{"compound": "cubic intermetallic MnPdCu4", "space_group": "F-43m, No. 216", "system": "neutral Cu vacancy, vs. pure elements, 24 atoms/cell", "method": "DFT (r2SCAN)", "energy of formation [eV]": 0.80}
{"compound": "rhombohedral intermetallic CaAg4ZnGa2", "space_group": "R-3m, No. 166", "system": "(10-10) facet, 6.4 Å thin film", "method": "hybrid DFT (HSE06)", "remark": "doubtful", "near-Fermi-level density of states (DOS, window half-width ≈ 0.2 eV) [states/eV per atom]": 0.310}